Calculated properties

NaYbP$_{2}$S$_{6}$ (P$\bar{1}$, No. 2) / r2SCAN+rVV10 / average net Bader charge per Na atom 0.88 e / average net Bader charge per Yb atom 1.66 e / average net Bader charge per P atom 1.42 e / average net Bader charge per S atom -0.90 e
AgCuZnSiTe4 (I-4) / r2SCAN+rVV10 / average net Bader charge per Ag atom 0.10 e / average net Bader charge per Cu atom 0.21 e / average net Bader charge per Zn atom 0.59 e / average net Bader charge per Si atom 0.83 e / average net Bader charge per Te atom -0.43 e
KNa$_{2}$Ni$_{2}$O$_{4}$ (P2$_{1}$/c, No. 14) / r2SCAN+U / average net Bader charge per K atom 0.82 e / average net Bader charge per Na atom 0.87 e / average net Bader charge per Ni atom 1.07 e / average net Bader charge per O atom -1.18 e
NaTl2ScI6 (R3) / r2SCAN+rVV10 / average net Bader charge per Na atom 0.86 e / average net Bader charge per Tl atom 0.64 e / average net Bader charge per Sc atom 1.81 e / average net Bader charge per I atom -0.66 e
C$_{8}$H$_{20}$F$_{6}$N$_{4}$O$_{6}$PRh$_{2}$ (P$\bar{1}$, No. 2) / r2SCAN+rVV10 / average net Bader charge per N atom -1.25 e / average net Bader charge per H atom 0.26 e / average net Bader charge per Rh atom 1.17 e / average net Bader charge per C atom 0.70 e / average net Bader charge per P atom 4.00 e / average net Bader charge per O atom -1.18 e
Ga$_{4}$SnS$_{7}$ (Pc, No. 7) / r2SCAN / average net Bader charge per Ga atom 1.31 e / average net Bader charge per Sn atom 1.09 e / average net Bader charge per S atom -0.90 e
Lu2Zr2O7 (C2/m) / r2SCAN / average net Bader charge per Lu atom 2.23 e / average net Bader charge per Zr atom 2.60 e / average net Bader charge per O atom -1.38 e
Mg3RuRh2Sn3 (P-62m) / r2SCAN / average net Bader charge per Mg atom 1.59 e / average net Bader charge per Ru atom -1.26 e / average net Bader charge per Rh atom -1.59 e / average net Bader charge per Sn atom -0.12 e
CuAgAu4 (C2/m) / r2SCAN / average net Bader charge per Cu atom 0.40 e / average net Bader charge per Ag atom 0.25 e / average net Bader charge per Au atom -0.16 e
Na3InPu3Se8 (R-3m) / r2SCAN+rVV10 / average net Bader charge per Na atom 0.86 e / average net Bader charge per In atom 1.25 e / average net Bader charge per Pu atom 1.79 e / average net Bader charge per Se atom -1.15 e
Sr2MgCu4Zn3 (P-4m2) / r2SCAN / average net Bader charge per Sr atom 1.37 e / average net Bader charge per Mg atom 1.36 e / average net Bader charge per Cu atom -0.79 e / average net Bader charge per Zn atom -0.32 e
LaPdSi$_{2}$ (Cmcm, No. 63) / r2SCAN / average net Bader charge per La atom 1.53 e / average net Bader charge per Pd atom -1.16 e / average net Bader charge per Si atom -0.18 e
SrPt$_{2}$Ge (Pnma, No. 62) / r2SCAN / average net Bader charge per Sr atom 1.40 e / average net Bader charge per Pt atom -0.84 e / average net Bader charge per Ge atom 0.28 e
Sc$_{4}$GaTeSe$_{2}$ (P2/m, No. 10) / r2SCAN / average net Bader charge per Sc atom 1.56 e / average net Bader charge per Ga atom -1.88 e / average net Bader charge per Te atom -1.39 e / average net Bader charge per Se atom -1.49 e
V$_{2}$Rh$_{3}$Ir$_{3}$ (Amm2, No. 38) / r2SCAN / average net Bader charge per V atom 1.34 e / average net Bader charge per Rh atom -0.32 e / average net Bader charge per Ir atom -0.57 e
In$_{2}$ThCl$_{6}$ (P2$_{1}$/c, No. 14) / r2SCAN+rVV10 / average net Bader charge per In atom 0.82 e / average net Bader charge per Th atom 2.60 e / average net Bader charge per Cl atom -0.71 e